Calculated properties

Task: estimate the GFN1-xTB (tight binding) result for Si7P (No. 166) (two solute atoms near each other).
Answer: computed gap between filled and empty levels 0.065 eV